Relaxed structures from a DFT study of one N atom on free-standing monolayer h-BN with a four-atom hole (one N and its three neighbours) whose 6 rim atoms each carry one H

They can include metastable forms, forms that only their symmetry keeps from distorting, and reference structures, such as a clean host or a free molecule. Many lattices were held, and may come from another functional. Learned potentials proposed many of the starting structures, and made any amorphous part.

A sheet (33 B, 6 H and 36 N atoms, net moment 1 μB), relaxed in r2SCAN+rVV10:
75
Lattice="14.9898 0 0 -7.4949 12.9816 0 0 0 14" pbc="T T F"
H 2.024 1.004 5.302
N 1.082 1.291 5.587
H 13.735 1.354 6.424
N 1.232 2.381 6.388
N -1.267 2.298 6.786
B -0.035 3.007 6.786
B 2.511 2.949 6.86
N 3.724 2.177 7.038
B 4.985 2.898 7.205
B 12.487 2.907 7.208
N -0.006 4.379 7.189
N 2.495 4.36 7.151
B 1.246 5.087 7.245
H 7.957 11.292 7.229
B 3.74 0.736 7.294
B 6.244 0.734 7.34
N 6.236 2.179 7.302
N 4.991 4.342 7.296
B 3.746 5.069 7.315
N 4.995 0.016 7.357
N 7.492 0.013 7.41
N 8.745 2.175 7.438
N 11.263 2.162 7.434
B 7.491 2.897 7.393
N -2.501 4.345 7.385
N 7.49 4.34 7.448
B -1.259 5.076 7.368
B 6.241 5.061 7.447
N 1.244 6.511 7.421
H 1.662 0.456 7.478
B 8.743 0.732 7.458
B 10.003 2.889 7.451
N 9.992 4.335 7.485
B 8.74 5.059 7.523
B 11.24 5.059 7.512
N -1.255 6.507 7.505
N 3.741 6.501 7.474
B -0.007 7.229 7.494
B 2.493 7.226 7.497
N -0.007 8.667 7.545
N -6.188 10.799 7.472
N -1.25 10.832 7.515
N 1.239 10.829 7.549
B -4.971 11.539 7.522
B -2.495 11.555 7.491
B -0.004 11.553 7.484
N -4.944 12.965 7.511
N 9.985 0.01 7.578
N -3.751 6.498 7.613
N 6.237 6.499 7.597
N 8.736 6.502 7.628
B -2.503 7.223 7.585
B 4.986 7.219 7.606
N -2.5 8.662 7.605
N 2.485 8.661 7.594
B -3.747 9.382 7.625
B -1.255 9.389 7.559
B 1.24 9.388 7.564
N -3.728 10.821 7.575
B 2.483 11.549 7.637
B 11.237 0.729 7.679
B 7.484 7.228 7.687
B 9.989 7.22 7.662
N -4.999 8.66 7.693
B 3.727 9.377 7.726
B 8.737 9.383 7.67
N 4.975 8.651 7.766
N 7.479 8.674 7.817
N 3.712 10.816 7.792
B 6.212 9.366 7.986
B 4.929 11.527 8.09
N 4.906 12.96 8.058
H 13.251 0.488 8.246
N 6.106 10.754 8.35
H 6.93 11.219 8.698

A sheet (33 B, 6 H and 36 N atoms, net moment 1 μB), relaxed in r2SCAN+rVV10:
75
Lattice="14.9898 0 0 -7.4949 12.9816 0 0 0 14" pbc="T T F"
H -0.613 1.773 5.075
N -0.858 2.368 5.861
H 1.573 1.597 5.973
N 12.958 2.045 6.382
N 1.491 2.478 6.456
B 0.212 3.096 6.535
B 2.615 2.971 7.194
N 0.02 4.335 7.241
B 12.293 2.843 7.369
H 7.935 11.229 7.358
H 1.67 0.442 7.52
N 3.774 2.167 7.502
N 12.458 4.289 7.531
B -1.269 5.003 7.464
N -4.946 12.929 7.5
B 3.759 0.714 7.57
N 2.523 4.35 7.597
B 1.258 5.05 7.563
N -6.193 10.754 7.576
B -4.976 11.5 7.596
N -1.258 6.439 7.697
N -3.735 10.784 7.744
B 5.001 2.877 7.807
B 11.231 5.019 7.817
N 1.239 6.464 7.83
B -2.504 7.172 7.804
B -0.016 7.176 7.815
N -2.502 8.616 7.843
B -3.749 9.343 7.827
B -2.499 11.518 7.803
N -2.499 12.967 7.753
B 6.236 0.704 7.917
N 4.995 4.319 7.924
B 3.752 5.05 7.876
N 11.234 6.46 7.868
N -0.016 8.617 7.934
N 9.988 8.629 7.909
B -1.26 9.346 7.893
B 8.735 9.354 7.884
N -1.259 10.791 7.916
N 6.233 2.149 7.964
N 11.21 2.149 8.046
N 9.981 4.311 7.989
N 3.737 6.478 8.04
N 8.733 6.481 8.039
B 2.482 7.189 8.006
B 9.987 7.189 7.957
B -0.018 11.516 8.025
N -0.021 12.96 8.047
B 7.478 2.871 8.089
B 9.969 2.868 8.1
N 7.484 4.316 8.092
B 6.24 5.04 8.061
B 8.735 5.037 8.051
N 6.237 6.483 8.136
B 4.984 7.201 8.143
B 7.486 7.212 8.114
N 2.474 8.625 8.126
N 7.484 8.663 8.14
B 1.226 9.346 8.064
N 1.222 10.789 8.121
B 8.719 0.703 8.154
B 11.212 0.712 8.243
N 8.719 2.148 8.177
B 2.465 11.517 8.236
N 2.465 12.962 8.235
N 4.975 8.635 8.251
B 3.719 9.351 8.252
N 3.703 10.79 8.333
B 6.225 9.359 8.357
H 13.278 0.474 8.513
B 4.94 11.516 8.517
N 4.912 12.946 8.493
N 6.146 10.758 8.662
H 6.992 11.238 8.925

A sheet (33 B, 6 H and 36 N atoms, net moment 3 μB), relaxed in r2SCAN+rVV10:
75
Lattice="14.9898 0 0 -7.4949 12.9816 0 0 0 14" pbc="T T F"
H 1.257 1.405 5.294
H 13.698 1.276 5.748
N 1.248 2.323 5.707
N -1.267 2.254 5.995
B -0.012 2.95 5.988
B 2.506 2.913 6.098
N 3.737 2.155 6.26
N -0.003 4.346 6.339
B 3.752 0.71 6.411
B 4.991 2.872 6.42
B 12.49 2.876 6.405
N 2.502 4.334 6.358
B 1.251 5.053 6.418
B 6.25 0.706 6.502
N 6.244 2.15 6.501
N 4.997 4.315 6.516
N 12.491 4.316 6.54
B -1.252 5.044 6.505
B 3.749 5.04 6.523
H 7.939 11.259 6.458
N -4.943 12.926 6.549
N -2.491 12.966 6.465
B 7.496 2.868 6.601
N -1.251 6.478 6.628
N 1.249 6.483 6.583
B -0.002 7.199 6.632
N -6.19 10.768 6.636
N -3.726 10.787 6.632
N -1.245 10.801 6.624
B -4.969 11.503 6.604
B -2.49 11.523 6.574
B 0.001 11.523 6.639
N 0.003 12.966 6.586
H 1.692 0.443 6.708
B 8.746 0.703 6.662
N 8.75 2.146 6.65
N 11.268 2.132 6.656
B 10.007 2.86 6.66
N 7.495 4.31 6.66
N 9.997 4.306 6.673
B 6.245 5.032 6.661
B 8.745 5.03 6.717
B 11.244 5.03 6.669
N 3.746 6.475 6.674
N 11.243 6.47 6.745
B -2.499 7.193 6.701
B 2.496 7.196 6.68
N -2.496 8.633 6.703
N -0.003 8.639 6.682
B -3.744 9.35 6.716
B -1.25 9.359 6.67
B 1.244 9.358 6.731
N 1.243 10.8 6.729
N 6.243 6.471 6.806
N 8.74 6.474 6.807
B 4.99 7.191 6.813
B 9.993 7.191 6.807
N 2.49 8.633 6.78
N 9.994 8.632 6.818
B 8.74 9.353 6.837
B 2.486 11.519 6.842
N 2.493 12.963 6.794
B 11.237 0.702 6.909
B 7.489 7.199 6.884
B 3.73 9.347 6.93
N 4.98 8.623 6.975
N 7.485 8.646 7.019
N 3.716 10.787 7.005
B 6.217 9.336 7.199
B 4.929 11.496 7.32
N 4.903 12.93 7.299
H 13.236 0.459 7.536
N 6.111 10.723 7.573
H 6.928 11.187 7.938
N 0.385 0.892 8.706

A sheet (33 B, 6 H and 36 N atoms, net moment 1 μB), relaxed in r2SCAN+rVV10:
75
Lattice="14.9898 0 0 -7.4949 12.9816 0 0 0 14" pbc="T T F"
H 1.279 1.295 5.722
N 1.284 2.3 5.8
H 13.738 1.262 5.854
N -1.237 2.253 6.048
B 0.022 2.944 6.012
B 2.505 2.91 6.234
N 0.015 4.368 6.255
B 1.267 5.074 6.345
B 12.516 2.891 6.403
N 2.517 4.352 6.361
B -1.234 5.065 6.402
N 3.736 2.169 6.508
B 4.998 2.894 6.547
N -2.482 4.338 6.473
B 3.759 5.062 6.514
N -1.237 6.506 6.496
N 1.265 6.512 6.461
B 0.014 7.225 6.5
N 5.012 0.013 6.642
N 7.511 0.012 6.601
B 6.264 0.736 6.594
N 6.256 2.176 6.6
B 7.512 2.895 6.641
N 5.01 4.338 6.555
N 10.014 4.331 6.644
B 11.263 5.053 6.605
N 3.761 6.502 6.607
B -2.483 7.218 6.6
B 2.511 7.223 6.576
N -2.483 8.66 6.634
N 0.012 8.667 6.56
B -1.234 9.384 6.6
B 1.26 9.385 6.624
N -1.229 10.829 6.616
B 0.018 11.551 6.614
B 8.761 0.731 6.666
N 8.766 2.173 6.666
N 11.286 2.156 6.668
B 10.027 2.884 6.657
N 7.511 4.337 6.672
B 6.259 5.057 6.667
B 8.762 5.056 6.701
N -3.732 6.497 6.665
N 2.506 8.662 6.669
B -3.727 9.373 6.74
N 1.259 10.827 6.653
B -2.467 11.55 6.684
N 10.002 0.007 6.781
B 3.78 0.756 6.759
N 6.258 6.499 6.783
N 8.756 6.501 6.789
B 5.004 7.216 6.763
B 10.011 7.214 6.777
N -4.979 8.657 6.845
N -3.703 10.817 6.768
H 7.979 11.327 6.814
B 2.5 11.546 6.793
B 11.249 0.727 6.929
B 7.505 7.225 6.882
N 4.993 8.65 6.923
B 3.743 9.373 6.857
N -6.154 10.813 6.942
B 8.76 9.377 6.96
N 3.727 10.811 6.956
B -4.928 11.523 6.951
N 7.498 8.67 7.067
B 6.219 9.352 7.223
N -4.886 12.962 7.191
B 4.922 11.513 7.345
N 4.901 12.947 7.354
H 13.228 0.474 7.618
N 6.087 10.726 7.644
N 1.666 0.601 7.957
H 6.856 11.162 8.126
H -6.453 12.83 8.278

A sheet (33 B, 6 H and 36 N atoms, net moment 1 μB), relaxed in r2SCAN+rVV10:
75
Lattice="14.9898 0 0 -7.4949 12.9816 0 0 0 14" pbc="T T F"
H 1.267 1.284 5.794
N 1.277 2.285 5.917
H 13.741 1.237 5.994
B 0.008 2.93 6.115
N -1.245 2.234 6.154
B 2.503 2.898 6.338
N 0.007 4.351 6.36
B 12.506 2.868 6.517
N 2.51 4.335 6.474
B -1.245 5.046 6.512
B 1.258 5.059 6.456
N -2.491 4.316 6.584
N -1.245 6.484 6.611
N 1.257 6.492 6.586
B 0.004 7.206 6.622
B 6.25 0.711 6.744
N 3.719 2.147 6.656
B 4.988 2.872 6.704
N 4.998 4.314 6.708
B 3.752 5.044 6.652
B 11.254 5.031 6.72
B -2.493 7.195 6.708
B 2.503 7.204 6.715
N -2.491 8.636 6.737
N 0.004 8.645 6.689
B -1.244 9.362 6.719
N -1.238 10.806 6.743
N 0.004 12.971 6.747
B 8.753 0.707 6.808
N 8.756 2.15 6.807
N 11.28 2.133 6.792
N 6.242 2.153 6.757
B 7.502 2.871 6.79
B 10.019 2.861 6.788
N 7.5 4.312 6.819
N 10.005 4.307 6.77
B 6.25 5.035 6.818
B 8.753 5.032 6.833
N 3.753 6.482 6.753
N 11.249 6.473 6.773
N 2.498 8.64 6.816
B -3.738 9.347 6.822
B 1.252 9.364 6.764
N -3.713 10.79 6.848
N 1.251 10.806 6.797
B -2.48 11.524 6.8
B 0.008 11.528 6.754
N -2.498 12.972 6.783
B 3.758 0.724 6.885
N 6.248 6.475 6.931
N 8.746 6.477 6.907
B 4.997 7.197 6.914
B 10 7.192 6.875
N 10 8.632 6.914
N -6.168 10.781 6.941
H 7.982 11.334 6.932
B 2.494 11.523 6.937
N 2.5 12.967 6.919
B 7.496 7.204 7.009
B 3.736 9.352 7.006
B 8.746 9.356 7.015
B -4.949 11.486 6.997
B 11.247 0.703 7.057
N 4.986 8.629 7.075
N 3.72 10.789 7.102
N 7.49 8.648 7.174
N -4.925 12.924 7.255
B 6.217 9.338 7.353
B 4.923 11.491 7.475
N 4.901 12.927 7.475
H 13.236 0.439 7.742
N 6.092 10.712 7.769
N 1.462 0.402 7.9
H 1.653 1.377 8.15
H 6.873 11.178 8.206

A sheet (33 B, 6 H and 36 N atoms, net moment 1 μB), relaxed in r2SCAN+rVV10:
75
Lattice="14.9898 0 0 -7.4949 12.9816 0 0 0 14" pbc="T T F"
H 1.781 0.724 5.41
H 0.05 1.113 5.471
N 1.036 1.409 5.483
N 1.201 2.391 6.364
N -1.24 2.195 6.803
B 2.514 2.949 6.813
B -0.123 2.992 6.813
N 3.708 2.172 6.984
B 4.977 2.896 7.134
B 12.523 2.861 7.113
N -0.024 4.387 7.144
N 2.478 4.353 7.071
N 4.974 0.01 7.242
B 3.727 0.728 7.205
B 6.227 0.728 7.241
N 6.22 2.173 7.213
N 4.974 4.336 7.212
N 12.475 4.33 7.25
B 1.218 5.086 7.172
B 3.732 5.068 7.231
H 7.918 11.281 7.177
N 7.469 0.007 7.317
N 8.729 2.168 7.323
N 11.249 2.152 7.304
B 7.482 2.89 7.286
B 10 2.876 7.32
N 7.474 4.332 7.333
N 9.977 4.326 7.34
B -1.285 5.072 7.274
B 6.229 5.056 7.344
N 1.226 6.509 7.334
B 8.725 0.725 7.361
B 8.73 5.049 7.388
B 11.23 5.043 7.357
N -1.277 6.508 7.395
N 3.723 6.496 7.382
B -2.525 7.218 7.445
B -0.03 7.225 7.397
B 2.473 7.224 7.408
N -0.029 8.663 7.442
B -1.276 9.383 7.437
N -6.209 10.792 7.357
N -3.752 10.814 7.421
N -1.273 10.826 7.397
B -4.995 11.525 7.396
B -2.515 11.545 7.362
B -0.025 11.547 7.385
N -4.97 12.959 7.39
N 9.96 0.002 7.478
H 1.653 0.46 7.545
B 11.226 0.717 7.523
N 6.221 6.493 7.484
N 8.719 6.493 7.486
N 11.221 6.49 7.453
B 4.971 7.216 7.502
B 9.974 7.208 7.507
N -2.522 8.659 7.461
N 2.465 8.656 7.505
N 9.972 8.652 7.538
B -3.768 9.372 7.472
B 1.218 9.383 7.471
B 8.718 9.37 7.541
N 1.215 10.823 7.458
B 2.462 11.544 7.539
B 7.471 7.22 7.562
B 3.707 9.375 7.629
H 13.261 0.509 7.739
N 4.958 8.646 7.652
N 7.463 8.665 7.697
N 3.689 10.808 7.69
N 4.907 12.949 7.83
B 6.196 9.363 7.863
B 4.916 11.533 7.928
N 6.093 10.752 8.204
H 6.893 11.225 8.59

A sheet (33 B, 6 H and 36 N atoms, net moment 1 μB), relaxed in r2SCAN+rVV10:
75
Lattice="14.9898 0 0 -7.4949 12.9816 0 0 0 14" pbc="T T F"
H 12.893 0.752 5.605
N 13.849 1.094 5.748
H 1.217 1.477 5.772
N 1.271 2.373 6.233
N -1.245 2.299 6.372
B 0.032 3.009 6.509
B 2.528 2.937 6.657
N 3.757 2.174 6.808
H 7.964 11.266 6.841
B 3.765 0.724 6.935
B 12.499 2.898 6.885
N 0.018 4.369 6.948
N 5.02 0.001 7.025
B 5.009 2.888 6.988
N 2.522 4.352 6.966
B 1.276 5.073 7.049
N -4.931 12.938 7.019
H 1.686 0.441 7.107
B 6.266 0.721 7.077
N 6.264 2.166 7.069
N -2.477 4.327 7.078
N 5.017 4.331 7.101
B -1.233 5.065 7.092
B 3.769 5.057 7.132
N -6.175 10.776 7.071
B -4.955 11.515 7.078
B -2.474 11.539 7.141
N 7.515 -0.001 7.181
B 8.764 0.716 7.248
N 11.298 2.136 7.152
N 8.772 2.16 7.203
B 7.516 2.883 7.159
B 10.029 2.871 7.185
N 7.516 4.325 7.211
N 10.019 4.317 7.2
B 6.264 5.049 7.232
B 11.263 5.044 7.213
N -1.233 6.493 7.242
N 1.268 6.498 7.237
N -3.71 10.802 7.166
N -1.229 10.818 7.23
B 8.764 5.045 7.256
N -3.728 6.483 7.305
N 3.764 6.49 7.304
N 8.76 6.488 7.342
B -2.482 7.21 7.289
B 0.017 7.215 7.274
B 2.516 7.213 7.329
B 10.011 7.207 7.347
N -4.978 8.647 7.342
N -2.479 8.648 7.291
N 0.014 8.654 7.326
B -3.727 9.367 7.263
B -1.234 9.376 7.284
B 8.756 9.37 7.323
B 0.017 11.539 7.257
N 6.262 6.488 7.378
B 5.01 7.208 7.416
B 7.509 7.218 7.424
N 2.507 8.649 7.435
B 1.261 9.374 7.383
N 1.258 10.817 7.374
N 2.511 12.98 7.406
B 11.26 0.714 7.497
N 7.504 8.666 7.531
B 2.501 11.535 7.483
N 5 8.641 7.579
B 3.749 9.365 7.567
N 3.73 10.804 7.65
B 6.243 9.361 7.745
B 4.952 11.518 7.924
N 4.912 12.955 7.935
H 13.285 0.462 8.028
N 6.149 10.751 8.105
H 6.99 11.225 8.395

A sheet (33 B, 6 H and 36 N atoms, net moment 1 μB), relaxed in r2SCAN+rVV10:
75
Lattice="14.9898 0 0 -7.4949 12.9816 0 0 0 14" pbc="T T F"
H 1.258 1.377 5.297
N 1.248 2.324 5.641
H 13.709 1.27 5.739
N -1.265 2.262 5.924
B -0.012 2.958 5.894
B 2.5 2.928 6.007
N 3.733 2.178 6.181
N -0.005 4.369 6.189
N 2.501 4.358 6.222
N 5 0.009 6.301
B 3.747 0.734 6.328
B 6.247 0.732 6.331
B 4.988 2.896 6.31
B 12.493 2.896 6.3
B -1.255 5.067 6.337
B 1.248 5.075 6.255
N 7.497 0.01 6.375
N 6.242 2.176 6.369
N -2.501 4.34 6.396
N 4.996 4.34 6.396
B 3.746 5.064 6.381
N -1.254 6.505 6.42
N 1.247 6.509 6.382
B -0.005 7.225 6.408
N -0.005 8.665 6.426
B -1.254 9.384 6.416
N -3.73 10.811 6.413
N -1.247 10.826 6.376
B -2.493 11.546 6.362
B -0.002 11.549 6.396
B 8.744 0.728 6.474
N 8.748 2.171 6.502
N 11.265 2.157 6.547
B 7.494 2.893 6.468
B 10.006 2.885 6.531
N 7.492 4.336 6.543
N 9.994 4.332 6.542
B 6.242 5.057 6.543
B 11.243 5.055 6.517
N 3.745 6.502 6.507
B -2.502 7.22 6.487
B 2.493 7.22 6.48
N -2.501 8.659 6.459
B -3.75 9.376 6.49
B 1.242 9.384 6.479
N -6.195 10.794 6.488
N 1.243 10.825 6.47
H 7.942 11.328 6.529
B -4.974 11.529 6.475
N -4.941 12.952 6.53
N 9.988 0.004 6.596
B 8.742 5.056 6.592
N -3.751 6.498 6.563
B 9.991 7.218 6.639
N 2.489 8.659 6.553
N 9.988 8.658 6.625
B 2.481 11.544 6.61
N 6.241 6.499 6.692
N 8.736 6.502 6.681
B 4.988 7.214 6.667
B 3.723 9.369 6.732
B 8.737 9.385 6.696
H 1.706 0.456 6.774
B 11.232 0.724 6.773
B 7.488 7.226 6.781
N 4.977 8.651 6.829
N 3.71 10.807 6.789
N 7.482 8.679 6.95
B 6.205 9.342 7.125
B 4.883 11.518 7.197
N 4.882 12.939 7.196
H 13.199 0.42 7.559
N 6.055 10.732 7.602
N 6.92 11.402 8.412
H 7.632 10.724 8.703

A sheet (33 B, 6 H and 36 N atoms, net moment 1 μB), relaxed in r2SCAN+rVV10:
75
Lattice="14.9898 0 0 -7.4949 12.9816 0 0 0 14" pbc="T T F"
H 13.711 1.36 5.209
H 1.271 1.267 5.575
N -1.266 2.305 5.559
N 1.249 2.245 5.825
B -0.007 2.941 5.81
B 12.471 2.908 5.932
N 11.241 2.156 6.109
N -0.011 4.346 6.122
B 2.483 2.876 6.21
B 9.986 2.874 6.24
N 12.472 4.336 6.152
B -1.265 5.054 6.192
N 2.479 12.969 6.249
B 8.729 0.709 6.276
B 11.227 0.712 6.267
N 8.732 2.154 6.303
N 2.485 4.317 6.327
N 9.978 4.319 6.323
B 1.238 5.046 6.275
B 11.227 5.043 6.311
N -1.263 6.487 6.328
N 1.232 10.803 6.337
B 2.48 11.524 6.32
N -0.017 12.969 6.327
B 6.233 0.707 6.419
N 6.227 2.149 6.432
B 7.481 2.872 6.398
B 3.732 5.034 6.45
N 1.238 6.482 6.369
N 11.229 6.481 6.441
B -2.51 7.198 6.424
B -0.011 7.202 6.36
B 2.487 7.198 6.439
N -0.011 8.643 6.385
N 2.485 8.636 6.421
B -1.257 9.361 6.437
B 1.239 9.362 6.377
N -1.258 10.803 6.431
N 3.715 10.79 6.376
B -0.012 11.526 6.355
B 4.962 11.506 6.436
N 3.709 2.132 6.455
B 4.97 2.863 6.451
N 4.98 4.309 6.467
N 7.481 4.314 6.467
B 6.232 5.036 6.519
B 8.731 5.036 6.468
N 3.735 6.475 6.507
N -2.505 8.637 6.506
B 3.736 9.355 6.457
N 6.179 10.774 6.456
N 4.925 12.933 6.472
N -2.506 12.964 6.548
N 6.238 6.48 6.613
N 8.733 6.477 6.616
B 4.984 7.199 6.587
B 9.985 7.192 6.599
N 4.986 8.637 6.59
H 7.032 11.297 6.557
B -2.495 11.522 6.567
H 13.269 0.444 6.694
B 3.746 0.703 6.697
B 7.486 7.207 6.712
B -3.74 9.346 6.684
B 6.237 9.368 6.671
N -3.726 10.787 6.747
N 9.996 8.629 6.768
N 7.494 8.654 6.888
B 8.765 9.316 7.072
B -4.905 11.493 7.146
N -4.903 12.921 7.12
H 1.755 0.45 7.365
N -6.064 10.701 7.57
N 8.034 11.165 8.492
H -6.598 12.082 8.791

A sheet (33 B, 6 H and 36 N atoms, net moment 1 μB), relaxed in r2SCAN+rVV10:
75
Lattice="14.9898 0 0 -7.4949 12.9816 0 0 0 14" pbc="T T F"
H 12.954 1.065 5.732
N 13.233 0.159 6.127
H 8.187 11.146 6.588
H 1.163 1.541 6.693
N -6.081 10.695 7.127
N 4.794 12.828 7.059
N 1.222 2.371 7.258
B 11.173 0.695 7.5
B 8.771 9.328 7.539
B -4.92 11.459 7.46
N -4.929 12.881 7.513
H 1.669 0.337 7.622
H 13.838 1.259 7.6
N 11.244 2.135 7.617
B 2.495 2.928 7.608
H 6.959 11.347 7.628
B 4.895 11.462 7.576
B 3.743 0.701 7.653
N 3.725 2.157 7.652
B -0.001 2.976 7.679
N 7.493 8.651 7.689
N 6.128 10.789 7.683
N 6.231 2.153 7.846
N 8.735 2.151 7.825
N -1.219 2.251 7.755
B 4.977 2.873 7.806
B 9.99 2.865 7.779
B 12.495 2.878 7.781
B 7.49 7.207 7.84
N 9.999 8.625 7.847
B 6.231 9.365 7.783
N -3.71 10.769 7.789
N -2.501 12.966 7.807
N 2.471 12.964 7.828
B 6.232 0.711 7.88
B 8.723 0.712 7.894
B 7.482 2.874 7.857
N 4.989 4.317 7.904
N 7.487 4.314 7.873
N 9.989 4.305 7.88
B 6.239 5.039 7.911
B 8.738 5.032 7.888
N 6.242 6.484 7.93
N 8.737 6.475 7.885
B 9.989 7.19 7.943
B -3.736 9.339 7.912
N 3.69 10.787 7.919
B -2.494 11.522 7.912
N 2.497 4.335 7.957
N 12.482 4.314 7.971
N -0.001 4.365 8.024
B 3.746 5.044 8.007
B 11.235 5.031 7.973
B 4.993 7.202 8.01
N 4.988 8.643 7.97
B 2.457 11.52 7.953
N -0.015 12.972 7.981
B -1.262 5.046 8.101
B 1.252 5.062 8.072
N 3.747 6.484 8.113
N 11.234 6.47 8.056
B -2.508 7.193 8.149
N -2.501 8.632 8.121
B 3.732 9.353 8.06
N -1.257 10.807 8.101
N 1.227 10.809 8.13
B -0.018 11.532 8.081
N -1.261 6.481 8.228
N 1.249 6.492 8.228
B 2.498 7.204 8.2
N 2.491 8.644 8.217
B -1.258 9.363 8.175
B 1.238 9.365 8.219
B -0.009 7.202 8.258
N -0.01 8.646 8.268
